DFT results

With r2SCAN, we obtain for Cu2Ni5Mn in #139 a net magnetization of 0.79 μ_B/atom.